First-principles data

Calculations on Cs3KAc4Cl16 [R-3m] with HSE06 yield an enthalpy of formation of -2.45 eV/atom. Calculations on Ru2TaNbC3 [P-1, #2] with PET-OMat-S (machine-learned potential) yield a Voigt–Reuss–Hill shear modulus of 106.3 GPa, a Young's modulus (Voigt–Reuss–Hill average) of 268.0 GPa, a highest Γ-point phonon frequency of the simulation cell of 713.5 cm-1, a mixing energy relative to Ru2Ta2C3 and Ru2Nb2C3 in the C2/m structure of 0.346 meV/atom, a ν (Hill average) of 0.260 and a polycrystalline longitudinal sound velocity of 5.714 km/s. With HSE06, we obtain for NaLiZnO2 (100) [C2/m, #12] (21.1-Å-thick slab) a computed band gap Eg of 3.38 eV. With HSE06, we obtain for a substitutional Tl impurity at the In site (Tl_{In}) (site 2 of 3) in In3Ga2Al3P8 [Cm, #8] (1 in every 6 substituted) a computed largest Eg near the Fermi energy of 2.008 eV and a computed E_LUMO − E_HOMO of 2.008 eV. Calculations on a substitutional Ca impurity at the Sn site (Ca_{Sn}) in stannite-type Cu2ZnSnSe4 (1 in every 4 substituted) with HSE06 yield a computed E_LUMO − E_HOMO of 0.000 eV. Calculations on Cr4Fe5 [I4/mmm, #139] with MEAM (force field) yield a softest optical mode frequency at q = 0 (negative if unstable) of 94.83 cm-1. Calculations on CuMnGaSeS2 [P1, #1] with evGW0@r²SCAN (remark: not the ground state) yield a computed band gap Eg of 1.34 eV. With vdW-DF-C09, we obtain for a neutral missing La atom (v_{La}) in La2Ir4AlSn3 [P-4m2, #115] (30-atom supercell, referenced to the pure elements) (remark: doubtful: it includes the strain energy of another functional's geometry) a formation energy E_f of 4.85 eV. Calculations on a neutral Sr vacancy (site 2 of 2) in Sr3ScTi2O9 [P-3m1] (30-atom cell) with HSE06 yield an electronic DOS in a window of about ±0.4 eV centered on the Fermi energy of 0.420 states/eV per atom. Calculations on Co5GaAl4 [P4/mmm, #123] with PET-OMat-S (machine-learned potential) (remark: without LO-TO splitting) yield a highest-frequency Γ mode without LO–TO splitting of 393 cm-1. With GAM, we obtain for TaNb3Ru5Co [Cm] (remark: doubtful: it includes the strain energy of another functional's geometry) an enthalpy of formation of -0.17 eV/atom. With r²SCAN+SOC, we obtain for MgLaAgIn (110) [F-43m, #216] (7.7-Å-thick slab) an electronic DOS in a window of about ±0.2 eV centered on the Fermi energy of 0.504 states/eV per atom.